{"formula": "dehydrated amorphous SiO2 with strained, exposed Si sites and 1.4 free OH/nm²", "case": "N atom (bonded to 2 H and N, and to Si of the surface) of intact adsorbed N2H4, adsorption density 0.69 nm⁻²", "xc": "HSE06 ΔSCF on r²SCAN+rVV10 geometries", "remark": "not checked against measurements; one small patch, and a learned potential made the glass; the surface is metastable, as it has a lower form", "N 1s core-level shift (CLS) from the line of N with bonds to 2 H and to N in gas-phase N2H4 [eV]": 2.54}
{"formula": "substitutional chlorine impurity (Cl_O) in low-density (5.24 g cm⁻³) amorphous InGaZnO4", "case": "charge +1, as a chloride ion, with Cl bonded to Ga at 2.35 Å, Zn at 2.38 Å, In at 2.88 Å", "xc": "r²SCAN", "remark": "a learned potential made the glass", "wavenumber of the highest harmonic normal mode of the defect in a frozen host [1/cm]": 251, "AIM charge q(Cl) of that atom [e]": -0.66}